Calculated properties

Within HSE06 hybrid DFT, NaAg$_3$HfS$_4$ (P$\bar{4}$2m, tetragonal) is found to have an energy relative to the ordered P$\bar{4}$3m structure of 139.2 meV/atom.
ScB$_3$N$_4$ (Amm2, orthorhombic) (Ima2 atomic arrangement) was studied in DFT (PBEsol) (remark: doubtful: a label or description may not fit the structure that was computed), where its energy relative to the ordered P$\bar{4}$3m structure equals -188.9 meV/atom.
Within Hartree-Fock, NaAu$_3$ZrTe$_4$ (Imm2, orthorhombic) (remark: doubtful: it includes the strain energy of another functional's geometry) is found to have an energy relative to the ordered P$\bar{4}$3m structure of 83.87 meV/atom.